Formula & Space group & System & Theory & ΔE$_{f}$ [eV] \\
\hline
AlN$_{3}$ScY & #1 & neutral v$_\text{Y}$ (site 2 of 2), 24-atom cell, μ$_{i}$ = μ$_{i}$(pure element) & r²SCAN & 8.50 \\